Calculated properties

formula & symmetry & functional & remark & ΔE_mix vs. P63mc ZrSSe and P63mc TiSSe [meV per atom] \\
\hline
ZrTiS2Se2 & No. 8 & vdW-DF-C09 & doubtful: it includes the strain energy of another functional's geometry & 17.84 \\